DFT results

Within HSE06, MgTiRhIn (F-43m) is found to have a theoretical minimum direct band gap of 1.633 eV.
Within DSH, CsRbBi2S4 (C2) is found to have a theoretical minimum direct band gap of 3.497 eV.
Within TASK, Au2CdSiTe4 (I-4) (on the lattice of Au2ZnSiTe4) is found to have a theoretical minimum direct band gap of 0.640 eV.
MgSc2GeO6 (R3) was studied in r²SCAN, where its theoretical minimum direct band gap equals 5.152 eV.